Simulation summary

## Ga2GeO5 (Imm2), temperature: 300
HSE results
lattice thermal conductivity along the most conductive direction at 300 K from the Boltzmann transport equation with HSE06: 30.91 W/(m K)
mean lattice contribution to the thermal conductivity at 300 K with all elements monoisotopic (Boltzmann equation, HSE06): 18.76 W/(m K)
relative contribution of four-phonon processes to the scattering of heat-carrying modes at 300 K, from the Boltzmann transport equation with HSE06: 4.4 %
phonon MFP at 50% of cumulative κL at 300 K from the HSE06 Boltzmann transport equation: 92.3 nm
a-axis lattice thermal conductivity at 300 K (BTE, HSE06): 30.91 W/(m K)
lattice thermal conductivity along the b axis at 300 K from the Boltzmann transport equation with HSE06: 12.43 W/(m K)